α-cristobalite SiO2(101) with 4.9 single silanols per nm², Hf atom (in C6H15HfO3; bonded to 3 O, and to 2 O of the surface) of the adsorbed product of the step O-H* + Hf(OEt)4 → O-Hf(OEt)3* + EtOH, coverage 0.61 per nm² | PBEsol ΔSCF on r2SCAN+rVV10 geometries (remark: its lab check passed, but had no case like this; its calibration, in a metal, may not carry over; the product may have lower forms; less sure for a transition metal in a compound) | Hf 4f7/2 XPS binding energy referred to the vacuum level of the surface before adsorption and calibrated to a single measured peak: 21.37 eV
beta-trisilicon tetranitride, C-Ge pair (C_N–Ge_Si), charge -1, C1 symmetry, local vibrational mode: the only one | r2SCAN meta-GGA | change in harmonic wavenumber when the defect's carbon-12 atom is replaced by carbon-13: -34.7 cm-1
NiAl (nickel monoaluminide) (Pm-3m, no. 221), off-center O on Al's site | r2SCAN + defect scattering theory (remark: not checked against measurements) | residual resistivity increase per at.% of defects, dilute limit: 11.4 μΩ cm per at.%
H-covered Si(001)-2×1, strained by −1.5% in its plane, neutral Sn atom on Si's site, 2.29 nm² cell | HSE06-D3(BJ)//r2SCAN+rVV10 (remark: its k-points omit Γ, so the gap may be too wide) | calculated gap of the thin slab with its surface states (with Sn in the third atomic layer (between the dimer rows)): 1.70 eV | highest occupied level of the slab (with Sn in the third atomic layer (between the dimer rows), relative to vacuum): -5.21 eV | lowest unoccupied level of the slab (with Sn in the third atomic layer (between the dimer rows), relative to vacuum): -3.50 eV | calculated gap of the thin slab with its surface states (with Sn in the third atomic layer (under a dimer row)): 1.71 eV | highest occupied level of the slab (with Sn in the third atomic layer (under a dimer row), relative to vacuum): -5.24 eV | lowest unoccupied level of the slab (with Sn in the third atomic layer (under a dimer row), relative to vacuum): -3.53 eV
H–Si(100)(2×1) with one Si–H bond per dimer atom, In atom (bonded to H and 3 Cl) of intact adsorbed InCl3, coverage 0.85 per nm² | PBEsol ΔSCF on r2SCAN+rVV10 geometries (remark: its lab check passed, but had no case like this; its calibration, in a metal, may not carry over; at best metastable, as a reacted form is lower; less sure, as electrons probably drifted into a level that the hole pulls down) | In 3d5/2 XPS binding energy referred to the vacuum level of the surface before adsorption and calibrated to a single measured peak: 450.33 eV
the aqueous cleavage of the Si-Si bond of Si(SiH3)(CH3)(OH)-SiH3 (a cluster model of silicon with carbon) by HF, 3 further explicit waters, etchant at 1 mol/L, associative path | LC-ωPBE-D3(BJ)/SMD//B3LYP-D4 (remark: this method missed its lab check; the change with temperature is unreliable) | log₁₀(k_TST/s⁻¹) per bond (80 °C, [etchant] = 1 M): -3.8
a free-standing (100) film of 6 cation layers cut from θ (C2/m) Al2O3, indexed on a 11.8 × 2.9 × 5.6 Å cell, 2×1 cell, with 3 H2O taken up on each face per 33 Å² cell | r2SCAN+rVV10 (remark: not checked against measurements) | mean bond length of surface oxygen with 3 cation neighbours: 1.88 angstrom | average q_Bader of surface O bound to 3 cations: -1.65 e | average charge from Bader analysis for surface H₂O not attached to any cation: -0.03 e | mean surface M–(μ_1-H₂O) distance: 2.12 angstrom | net Bader charge averaged over surface H₂O units each bonded to 1 metal ion: -0.02 e
near-interface As dangling-bond trap with Al, Ga and In back bonds (one of each) for Al₂O₃ on As-terminated In₀.₅Ga₀.₅As(001), 1.0 Å into the In0.5Ga0.5As from interface 2, the lower As-terminated (001) face of In0.5Ga0.5As against Al2O3, total charge 0, reaction: As-H + HF → As-F + H2 | HSE06 hybrid DFT (remark: one path at one site in one model; an end point may not be fully relaxed; more than one step, with one saddle converged; not checked against measurements) | reverse barrier: 0.12 eV
gas-phase dissociative ionization e⁻ + Ge(OH)(dmap) → Ge(dmap) + OH⁺ + 2 e⁻, dmap: 1-dimethylamino-2-propoxo | ωB97M-V//ωB97X-D3(BJ) (remark: not checked against measurements) | 0 K thermochemical limit for the reaction: 17.40 eV
amorphous InGaZnO₄ (a-InGaZnO₄), O atom (bonded to 2 In and 1 Ga; 2.68 Å from the defect) at an O vacancy (charge 0; the missing O was bonded to 1 In, 1 Ga and 1 Zn; nearest metals In at 1.6 Å, Ga at 1.6 Å, Zn at 2.7 Å, Zn at 3.1 Å and Ga at 3.4 Å) | r2SCAN meta-GGA (remark: such values missed their lab check; a learned potential made the glass) | ¹⁷O QCC (C_Q): 4.57 MHz | EFG tensor asymmetry: 0.47
CHC(CF)O(ads) on Cu(111) | RPBE//rev-vdW-DF2 (remark: the same calculation in rev-vdW-DF2 missed its lab check) | formation energy relative to CH₄(g), H₂O(g), HF(g) and H₂(g): 8.02 eV
tetragonal perovskite barium metatitanate, Ru at an interstitial site | HSE06 hybrid DFT (remark: the perfect host is probably unstable at 0 K; a lower state may be missing; less sure for a partly filled d or f shell; the host's gap is unsure; this method missed its lab check) | transition level ε(4+/3+) measured from the VBM: 0.80 eV | transition level ε(4+/3+) measured down from the CBM: 2.57 eV | transition level ε(3+/2+) measured from the VBM: 1.82 eV | transition level ε(3+/2+) measured down from the CBM: 1.55 eV | transition level ε(2+/+) measured from the VBM: 2.10 eV | transition level ε(2+/+) measured down from the CBM: 1.26 eV
RuAl(100) slab with one F atom substituted at the Ru site 4.3 Å below its Al-terminated surface, F relaxes off the site | rev-vdW-DF2 | height of F relative to the top atomic plane of the clean surface: -4.30 angstrom | displacement Δr of F from its nominal lattice site: 0.88 angstrom | shortest F–Al distance: 2.00 angstrom | F Bader charge: -0.95 e | largest host-lattice atomic displacement u_max: 0.08 angstrom
clean W(110), surface W atom (bonded to 10 W, and to Al of the adsorbate; level with the adsorbate-free surface's top heavy atom; one of 2 alike) beside reacted AlMe2Cl (split into C2H6Al (on W) and Cl (on W)), coverage 0.88 per nm² | PBEsol ΔSCF on r2SCAN+rVV10 geometries (remark: its lab check passed, but had no case like this; other products may be lower) | W 4f7/2 core-level binding energy relative to E_F (calibrated against one experimental peak): 31.05 eV | W 4f7/2 binding energy shift relative to the substrate peak: -0.34 eV
4H-SiC (P63mc), Te on C's site, 4H polytype, quasi-cubic (k) C site, neutral, 1e20 defects/cm³ | HSE06 (partly with r2SCAN force constants) + T-matrix and Boltzmann transport (remark: the same calculation in r2SCAN missed its lab check; from a small supercell, whose images affect the defect strongly) | average phonon-defect scattering rate at 2 THz: 2.3 ns⁻¹ | average phonon-defect scattering rate at 3 THz: 35 ns⁻¹ | average phonon-defect scattering rate at 4 THz: 750 ns⁻¹ | average phonon-defect scattering rate at 6 THz: 87 ns⁻¹ | average phonon-defect scattering rate at 8 THz: 120 ns⁻¹ | average phonon-defect scattering rate at 12 THz: 140 ns⁻¹
Pca2₁ ZrO₂ with Lu on 6.25% and Nb on 6.25% of the cation sites, stress-free, one quasi-random Zr28Lu2Nb2O64 cell | GGA-PBEsol (remark: not checked against measurements) | VRH bulk modulus: 202 GPa | arithmetic mean of the Voigt and Reuss shear moduli: 101 GPa
surface reaction HCHO* → CH₂* + O* on the Si-terminated PtSi(011) surface (axes b < a < c) | harmonic transition-state theory on RPBE//rev-vdW-DF2 (remark: the surface itself rearranges) | log10 of the reverse rate constant in s⁻¹ at 300 °C, per site at unit coverages: 7.2
P42/nmc HfO₂ containing 12.5 cation% La, 6.25 cation% Ce and compensating vacancies on 3.12% of O sites, stress-free, one quasi-random Hf26La4Ce2O62 cell | r2SCAN+rVV10 (remark: not checked against measurements; the tetragonal cell is distorted, and is tetragonal only on average) | shortest edge length of the pseudo-cubic unit cell: 5.132 angstrom | intermediate edge length of the pseudocubic cell: 5.164 angstrom | longest edge of the pseudocubic cell: 5.251 angstrom
non-crystalline AlF₃, reaction Al(CH3)2* + F* + CH4(g) → Al(CH3)3* + HF(g) at a top Al atom (originally bonded to 5 F), 1.39 nm² cell | ωB97M-V//r2SCAN+rVV10 (remark: not checked against measurements; a state may be metastable; one site of one small amorphous model) | energy of reaction for ligand uptake: 2.94 eV
reaction Ti(CH3CH(CH3)OH)(CH3CH(CH3)O)N* → Ti(CH3CH(CH3)O)N* + CH3CH(CH3)OH* on N/Ti-terminated TiN(100) | optB88-vdW//rev-vdW-DF2 (remark: the same calculation in rev-vdW-DF2 missed its lab check; the top lies below the separated reactants or products) | activation energy (E_a) relative to the adsorbed reactant state: 0.68 eV
wurtzite gallium mononitride, Cd substituting for Ga, charge -1, no free-carrier scattering, averaged over directions | r2SCAN + T-matrix and Boltzmann transport (remark: this method missed its lab check on dopants that give free carriers; the defect's scattering is probably a little low) | concentration of defects at which the phonon thermal conductivity at 300 K falls by 10%: 5.9e+18 cm⁻³ | concentration of defects at which the phonon thermal conductivity at 300 K falls by 50%: 1e+20 cm⁻³
Sc(C₂H₅)Br₂(a) → Sc(C₂H₄)Br₂(a) + H(a) on Al₃Sc(111)-Al/Sc | r2SCAN+rVV10//rev-vdW-DF2 (remark: the same calculation in rev-vdW-DF2 missed its lab check; the barrier may be too low, as DFT didn't follow the whole path) | activation energy (E_a) relative to the adsorbed reactant state: 0.85 eV
second transition state in the aqueous cleavage of the Si-N bond of Si(NHSiH3)(OSiH3)(OH)-NHSiH3 (a cluster model of silicon oxynitride) by HF with H3O⁺, 3 further explicit waters, etchant at 1 mol/L, its parts already together, associative path; at this point: H transfer | B3LYP-D4/C-PCM | interatomic distance r(Si-N) for the bond to the departing group: 1.798 angstrom | imaginary frequency (absolute value): 966 cm-1
polar o-HfO₂ with 6.25% of the cations replaced by Sr and 3.12% of the O sites left vacant as compensation, (111) film at -2% biaxial strain, one quasi-random Hf30Sr2O62 cell | r2SCAN+rVV10 (remark: not checked against measurements) | average low-frequency dielectric constant at constant strain: 21.4 | film k value (static, out-of-plane, fixed strain): 24.3 | average high-frequency dielectric constant ε_∞: 4.63 | static dielectric tensor component ε_11 at fixed strain, with 1 along the long axis a: 18.7 | ε_b at fixed strain (static): 20.7 | static relative permittivity ε_r along the polar c-axis at constant strain: 25.0